First-principles data

We ran HISS on interstitial Ru in 4H-SiC (P63mc) (net spin 1 μB at charge +1 and 0 μB at charge 0, in a metastable form at charge +1) (remark: one charge is never the lowest (negative U); such values missed their lab check) and found that its emission FWHM at 0 K for electron capture in charge state +1 is 0.44 eV and its free-to-bound emission linewidth at 0 K (hole capture in charge state 0) is 0.40 eV.
When Sn on Si's site next to interstitial F in diamond cubic Si (Fd-3m) (net spin 1 μB at charge 0 and 0 μB at charge -1, in a metastable form at charge 0) is calculated with HISS (remark: one charge is never the lowest (negative U); such values missed their lab check), the emission FWHM at 0 K for electron capture in charge state 0 is 0.19 eV.
When a Ti–N defect pair (Ti<sub>Hf</sub>–N<sub>i</sub>) in m-HfO<sub>2</sub> (net magnetization 0 μB (q = +1), 1 μB (q = 0), metastable geometry for q = 0) is calculated with DD-r2SCAN (remark: one charge is never the lowest (negative U); such values missed their lab check), the emission FWHM at 0 K for electron capture in charge state +1 is 0.56 eV.
We ran HISS on a vacancy of N next to interstitial H in beta-Si3N4 (P63/m) (on the N site with 3 Si neighbours at a mean 1.74 Å, net spin 1 μB at charge -1 and 0 μB at charge -2, in a metastable form at charge -2) (remark: one charge is never the lowest (negative U); such values missed their lab check) and found that its free-to-bound emission linewidth at 0 K (hole capture in charge state -2) is 0.62 eV.
When a Mg–vacancy defect pair (MgHf–VO) in HfO<sub>4</sub>Zr (Pc) (O site, 2 Hf + 1 Zr neighbours at a mean 2.11 Å, net moment 0 μB at charge 0 and 1 μB at charge -1) is calculated with HISS (remark: the host also self-traps holes; such values missed their lab check), the free-to-bound emission linewidth at 0 K (hole capture in charge state -1) is 0.54 eV.